{"compound": "ordered WS₀.₂₅Te₁.₇₅", "space_group": "Pm", "system": "Sb incorporated on the Te sublattice (Sb_Te) (site 6 of 7), site fraction 1/14", "method": "rVV10", "computed widest gap near the Fermi level [eV]": 0.433, "computed gap between filled and empty levels [eV]": 0.000}
{"compound": "TaNbV2N4", "space_group": "P-6m2", "system": "F substituting for N (next to 3 Ta and 3 V), 1 in 16", "method": "OFR2", "remark": "doubtful", "density of states within about 0.4 eV of the Fermi level [states/eV per atom]": 0.384, "spin polarisation near the Fermi level [%]": 22.47, "net spin moment of the cell [μB]": 1.918, "largest spin moment on one atom [μB]": 1.118}
{"compound": "Ba₆Sr₂Pd", "space_group": "Fm3̄m", "system": "(111) face, slab thickness = 7.2 Å", "method": "optB88-vdW", "remark": "doubtful: it includes the strain energy of another functional's geometry", "surface energy [J/m2]": 0.30}
{"compound": "Hf₃S₂Se₃Te", "space_group": "Cm", "system": "neutral Te interstitial (Teᵢ), relative to the pure elements, supercell of 27 atoms", "method": "MACE-MPA-0+D3(BJ) (machine-learned potential)", "formation energy [eV]": 2.41}
{"compound": "ZrPd₆Au₂", "space_group": "C2/m", "system": "(100) face, slab thickness = 12.6 Å", "method": "HISS", "remark": "doubtful: it includes the strain energy of another functional's geometry", "surface energy [J/m2]": 1.52}
{"compound": "Ta5Fe", "space_group": "P4/mmm", "system": "(101) surface, 6.0 Å film", "method": "r2SCAN", "work function [eV]": 3.73}
{"compound": "La₃Co₃Ni₃As₅P", "space_group": "P1", "system": "intermediate defect pair", "method": "r2SCAN", "shortest distance between the two P atoms [Å]": 3.948}
{"compound": "BaCaSi", "space_group": "Pnma", "system": "(010) face, slab thickness = 7.5 Å", "method": "HSE06", "ionization potential [eV]": 2.98}
{"compound": "CoPd2", "space_group": "C2/m", "system": "(001) surface, 5.9 Å film", "method": "HSE03", "computed band gap [eV]": 0.00}
{"compound": "ordered Ga₀.₈Al₀.₂As", "space_group": "I4̄m2", "method": "DD-RSH-CAM", "computed widest gap near the Fermi level [eV]": 1.668, "computed gap between filled and empty levels [eV]": 1.668, "expt.": "Ga0.8Al0.2As (alloy, F-43m): band gap 1.76 eV (film, low temperature, -400 mV bias, photocurrent onset)"}
{"compound": "CaY6Se8", "space_group": "Fm-3m", "system": "neutral Y vacancy, 60-atom cell, from the pure elements", "method": "PBEsol", "remark": "doubtful", "formation energy [eV]": 1.51}
{"compound": "Ca2PdH4", "space_group": "I4/mmm", "method": "PET-OMAD-S (machine-learned potential)", "formation energy [eV/atom]": -0.60}
{"compound": "FeCoPtNi", "space_group": "R3m", "method": "MACE-MPA-0 (machine-learned potential)", "lowest optical phonon at the zone centre (negative if imaginary) [cm⁻¹]": 66.51}
{"compound": "YPdAs₂", "space_group": "P4/nmm", "system": "(101) face, slab thickness = 11.1 Å", "method": "r2SCAN+D3(BJ)", "work function [eV]": 4.61}
{"compound": "ordered Hg₀.₂₅Zn₀.₇₅Te", "space_group": "Pmn2₁", "system": "S incorporated on the Te sublattice (S_Te) (site 1 of 3), site fraction 1/16", "method": "HSE06", "computed widest gap near the Fermi level [eV]": 1.536, "computed gap between filled and empty levels [eV]": 1.536}
{"compound": "NaIn2BiI6", "space_group": "R3", "method": "HSE06", "lattice constant a [Å]": 8.507, "lattice constant c [Å]": 21.52}
{"compound": "MnSnF₆", "space_group": "P1̄", "system": "Mg incorporated on the Mn sublattice (Mg_Mn), site fraction 1/4", "method": "r2SCAN+rVV10", "net spin moment of the cell [μB]": 5, "largest spin moment on one atom [μB]": 4.413}
{"compound": "LaPdAuAg", "space_group": "R3m", "system": "(112̄0) face, slab thickness = 11.5 Å", "method": "r2SCAN", "mean distance to the nearest neighbour [Å]": 2.806, "distance between the film's outermost nuclei [Å]": 9.384, "shortest distance between two atoms [Å]": 2.668}
{"compound": "CaPtGa5", "space_group": "P4/mmm", "system": "Zn substituting for Ga (12-fold site), 1 in 20", "method": "PET-OMAD-S (machine-learned potential)", "substitution energy [eV]": 0.27}
{"compound": "TiNb₂Mo₅", "space_group": "I4/mmm", "system": "Cr incorporated on the Mo sublattice (Cr_Mo) (next to 2 Mo, 4 Nb and 2 Ti), x_Cr = 20%", "method": "PBEsol", "density of states within about 0.4 eV of the Fermi level [states/eV per atom]": 0.882}
{"compound": "InGa2Sn", "space_group": "P4/nmm", "system": "(101) surface, 4.1 Å film", "method": "r2SCAN", "work function [eV]": 4.37}
{"compound": "InGa₂P₂Sb", "space_group": "Imm2", "system": "(010) face, slab thickness = 4.1 Å", "method": "r2SCAN", "ionization potential [eV]": 4.40}
{"compound": "Mg₂SiO₄", "space_group": "Cmc2₁", "system": "Cd incorporated on the Mg sublattice (Cd_Mg) (4-fold site), site fraction 1/20", "method": "HSE06", "remark": "doubtful: a label or description may not fit the structure that was computed", "mean distance from the doped site to its 4 nearest neighbours [Å]": 2.207}
{"compound": "CoAlO₄", "space_group": "Cmmm", "method": "MACE-MPA-0 (machine-learned potential)", "volume [Å³/atom]": 9.2}